When K2GeSe3 in No. 2 is calculated with r2SCAN+rVV10, the bulk elastic modulus is 18 GPa.

We ran r2SCAN on LaZrSbO6 in No. 149 and found that its modulus of rigidity is 55 GPa and its Young's modulus of elasticity is 146 GPa.

When chalcopyrite BeGeN2 (temperature: 300) is calculated with r2SCAN+U, the lattice thermal conductivity along the c axis at 300 K (BTE, r2SCAN+U) is 88.21 W/(m·K).

We ran r2SCAN+rVV10 on a (1 0 1) slab of tantalum niobium boride (TaNbB) in No. 63 and found that its work function φ is 4.5 eV.

We ran phonons alone in r2SCAN, at 300 K on zirconium copper silicide (Zr3Cu4Si2) in No. 189 and found that its electron mean free path λ at 300 K (r2SCAN, with any SOC correction) is 4.9 nm and its phonon-limited electrical resistivity at 300 K is 77.33 μΩ-cm.

When a (1 0 1) slab of lanthanum copper oxide (La4Cu2O) in No. 139 is calculated with r2SCAN+rVV10, the work function φ is 2.7 eV.

We ran r2SCAN on calcium zirconium oxide (Ca6ZrO8) in No. 225 and found that its bulk elastic modulus is 108 GPa.

When Li2CaSiO4 in I-42m (temperature: 300) is calculated with Boltzmann equation in PBEsol, the average phonon thermal conductivity at 300 K from Boltzmann transport with the PBEsol functional is 6.89 W/(m·K), the lattice thermal conductivity along the least conductive direction at 300 K (BTE, PBEsol) is 4.99 W/(m·K), the ratio of highest to lowest directional lattice thermal conductivity at 300 K from the Boltzmann transport equation with PBEsol is 1.57, the mean frequency-normalised phonon broadening at 300 K from Boltzmann transport with the PBEsol functional is 1.95 % and the fraction of lattice thermal conductivity due to wave-like tunneling at 300 K from the Boltzmann transport equation with PBEsol is 5.70 %.

We ran HSE06, on the structure from r2SCAN+U on vanadium oxide (V2O3) in No. 15 and found that its clamped-ion dielectric permittivity ε(∞) is 5.70.

We ran r2SCAN+rVV10 on a (0 1 0) slab of barium bismuth phosphide (Ba6BiP3) in No. 31 and found that its IP is 2.2 eV.

When calcium scandium oxide (CaSc2O4) in No. 227 is calculated with r2SCAN+U, the bulk elastic modulus is 145 GPa.

When a (1 5 1) slab of Ti-Zn-Ga compound Ti3Zn2Ga in No. 65 is calculated with r2SCAN, the surface energy per unit area is 1.9 J/m^2.

When CuInSiTe4 in I-4 (temperature: 300) is calculated with r2SCAN+rVV10, the c-axis lattice thermal conductivity at 300 K from the Boltzmann transport equation with r2SCAN is 2.84 W/(m·K).

We ran r2SCAN on a (1 1 3) slab of hafnium zinc antimonide (Hf2ZnSb3) in No. 115 and found that its work function φ is 4.5 eV.

We ran r2SCAN on lead nickel indium oxide (PbNi2InO6) in No. 146 and found that its bulk elastic modulus is 167 GPa.

When the Ti-Fe compound Ti3Fe in No. 71 is calculated with r2SCAN, the largest atomic magnetic moment is 1.20 μ_B, the saturation magnetization is 0.09 T and the absolute value of the spin polarization at EF is 15 %.

We ran r2SCAN+rVV10 on the Hg-Sn-Bi compound HgSn2Bi2 in No. 139 and found that its cell volume per atom is 35 Å^3/atom.

When the Zr-Ru compound Zr3Ru in No. 121 (spin-orbit: if heavy) is calculated with linear response in r2SCAN, the electron-phonon coupling constant λ is 1.26.

When the (114) surface of Na3Ag4Sb4 in Immm is calculated with r2SCAN+rVV10, the surface energy per unit area is 0.6 J/m^2.

When barium telluride (BaTe2) in No. 140 (temperature: 300, mass of: Ba, mass: 40.0) is calculated with Boltzmann equation in r2SCAN, with Ba's mass set to 40, the r2SCAN Boltzmann-transport lattice thermal conductivity κ_lat at 300 K, averaged over x, y and z, with the mass of one element artificially changed is 1.78 W/(m·K), the lattice thermal conductivity along the most conductive direction at 300 K (BTE, r2SCAN, atomic mass of one element changed) is 1.80 W/(m·K), the κ_lat along the lowest-conductivity axis (T = 300 K, BTE, r²SCAN, mass of one atomic species changed) is 1.74 W/(m·K), the κ_lat anisotropy ratio (max/min) at 300 K from the r2SCAN phonon BTE with mass substitution on a single element is 1.04, the κ_lat (avg., isotopically pure, 300 K, r2SCAN-BTE, mass of one element modified) is 1.81 W/(m·K) and the average phonon linewidth-to-frequency ratio at 300 K from the r2SCAN Boltzmann transport equation with the mass of one element modified is 2.40 %.

We ran r2SCAN on Th2CI3 in No. 12 and found that its density ρ is 6.73 g/cc, its energy above the convex hull of competing phases is -27 meV atom⁻¹, its atomization energy per atom is 5.08 eV/atom and its electronic DOS g(EF) is 0.19 per eV per atom.

We ran vdW-DF3-opt2 on BaOsB in P4/nmm and found that its cell volume per atom is 26 Å^3/atom.

When Sc2SiTe4 in No. 12 is calculated with Boltzmann equation in r2SCAN+rVV10, the relative coherence contribution to the lattice thermal conductivity at 300 K (BTE, r2SCAN) is 18.60 %, the lattice thermal conductivity anisotropy κ_max/κ_min at 300 K (dispersion-corrected r2SCAN) is 1.52, the lowest directional κL at 300 K (r2SCAN+vdW) is 0.97 W/(m·K), the mean relative phonon linewidth at 300 K (dispersion-corrected r2SCAN) is 6.1 % and the direction-averaged lattice contribution to the thermal conductivity at 300 K from Boltzmann transport theory at the r2SCAN level is 1.17 W/(m·K).

We ran r2SCAN on cadmium beryllium selenide (CdBeSe2) in No. 122 (temperature: 300) and found that its c-axis lattice thermal conductivity at 300 K from the Boltzmann transport equation with r2SCAN is 6.28 W/(m·K).

We ran HSE06 on CaGa2O4 in P21 and found that its calculated smallest direct band-gap energy Eg,dir is 4.80 eV.

When the Au-Tl-Sn compound Au12TlSn6 in No. 148 is calculated with r2SCAN+rVV10, the formation energy is -0.1 eV/atom.

We ran AMSET without the carriers' screening of phonons (r2SCAN's bands fitted to HSE06's, with spin-orbit coupling) on magnesium beryllium telluride (MgBeTe2) in No. 122 and found that its Fröhlich scattering fraction for electrons in the impurity-free crystal at 600 K is 94 %, its n-type power factor anisotropy at 600 K (AMSET, best-axis peak over worst-axis value at the same doping) is 1.5, its maximum n-type power factor along the best axis at 600 K (AMSET) is 12.7 μW/(cm K²), its σ (AMSET, ne = 10¹⁹ cm⁻³, T = 600 K) is 56 S/cm and its electron mobility at n = 10¹⁹ cm⁻³ and 600 K (AMSET) is 35 cm²/Vs.

We ran r2SCAN+rVV10 on CdAlSbSe in No. 31 (temperature: 300) and found that its c-axis lattice thermal conductivity at 300 K from the Boltzmann transport equation with r2SCAN is 6.06 W/(m·K).

We ran r2SCAN on a (0 1 0) slab of calcium gallium nitride (Ca3Ga2N4) in No. 15 and found that its surface energy per unit area is 1.1 J/m^2.

We ran r2SCAN on MnZrO3 in R3c and found that its lowest zone-center optical phonon frequency is 133 cm-1.

We ran Meep, on r2SCAN on calcium rhodium boride (CaRh2B2) in No. 70 and found that its extinction ratio of the wire-grid polariser at a wavelength of 248 nm is 21.4 dB and its wire-grid polarizer transmittance at 248 nm is 43 %.

When a (1 0 0) slab of calcium lanthanum sulfide (CaLa2S4) in No. 122 is calculated with r2SCAN+rVV10 (remark: may be polar), the surface energy per unit area is 1.2 J/m^2.